X1-Sm2SiO5; r²SCANh; volume 13.2 Å³ per atom
Ti2Sn3 (Cmce); the learned potential PET-MAD, at its own relaxed structure and not DFT's; volume in a learned potential, at its own relaxed structure 20.89 Å³ per atom; formation energy in a learned potential, at its own relaxed structures -0.308 eV per atom; energy above rivals in a learned potential, at its own relaxed structures -10 meV per atom
KLi2AlSi4O10F2 (C2); r²SCAN+rVV10; volume 11.2 Å³ per atom
GeMo2N4 (Pnnm); r²SCAN; formation energy -0.33 eV per atom
Mn2PdBi2 (C2/m); r²SCAN+rVV10; volume 21.2 Å³ per atom
CuScO (R3); r²SCAN; volume 13.1 Å³ per atom
MgSiO3 (Fddd); DD-RSH-CAM; calculated band gap 9.74 eV; vs observed: MgSiO3 (enstatite, Pbca): band gap 8.8 eV (300 K, normal-incidence specular reflectance)
SrYMnFeO6 (R3); HSE06 fit to orders, Monte Carlo; Curie temperature by the fit to orders in HSE06 114 K
CoTa2O7 (C222); r²SCAN+U+rVV10; volume 12.6 Å³ per atom
BeAl2S4 (Pc); r²SCANh; formation energy -1.27 eV per atom
CuGaMoO5 (P-1); r²SCAN; formation energy -1.77 eV per atom
Sr2TiReO6 (P4/mcc); r²SCAN; magnetic moment 0.00 μB per atom